Computed values

a rearranged form of bare β-Si3N4(0001), after replacing 2 N by 3 O at 2.0 places per nm², 1.50 nm² cell
functional: r2SCAN+rVV10
remark: a rebuilt layer, which a real surface needn't reach; the slab may be too thin
mean bond distance from surface Si carrying 1 added O to its back-bonded N neighbors, intact bonds, after modification: 1.735 Å